Calculated properties

| compound | space group | system | theory | nearest-neighbor distance averaged over all atoms [angstrom] | distance between the top and bottom atomic planes of the slab [angstrom] | shortest interatomic contact [angstrom] |
|---|---|---|---|---|---|---|
| Ti6Ni7 | R-3m | (10-11) surface, 4.0 Å film | r²SCAN | 2.389 | 3.416 | 2.322 |
| Ti4NbRu5 | P4/mmm, No. 123 | (1 1 0) slab, film thickness 8.7 Å | r²SCAN | 2.585 | 6.878 | 2.488 |
| Y2Pt2Sn | P4/mbm, No. 127 | (1 0 0) slab, film thickness 11.4 Å | r²SCAN | 2.863 | 9.866 | 2.811 |
| TiCoNi4Al4 | Cm, No. 8 | (0 1 0) slab, film thickness 6.1 Å | r²SCAN | 2.426 | 4.317 | 2.359 |
| GaAl5 | P-3m1 | (10-10) surface, 7.4 Å film | r²SCAN | 2.748 | 6.352 | 2.717 |
| BeZnTe2 | Pna2_1, No. 33 | (0 1 0) slab, film thickness 8.2 Å | HSE06 | 2.443 | 6.770 | 2.350 |
| Au5Ag4 | I4/mmm, No. 139 | (1 0 0) slab, film thickness 17.3 Å | r²SCAN | 2.855 | 16.01 | 2.803 |
| Mn3Rh2Pt | P-3m1, No. 164 | (10-10) slab, film thickness 7.4 Å | PBEsol | 2.511 | 6.204 | 2.381 |
| orthorhombic tungsten phosphide | - | (0 1 0) slab, film thickness 4.8 Å | r²SCAN | 2.379 | 3.486 | 2.354 |
| MgY3Ir3Zn2 | Amm2 | (010) surface, 12.2 Å film | r²SCAN | 2.700 | 11.01 | 2.555 |
| Pt4Pd4Zn | I4/mmm, No. 139 | (1 1 0) slab, film thickness 11.6 Å | r²SCAN | 2.685 | 9.655 | 2.658 |
| BaYb2NiO5 | Immm, No. 71 | (1 0 0) slab, film thickness 3.7 Å | PBEsol | 2.141 | 2.574 | 2.035 |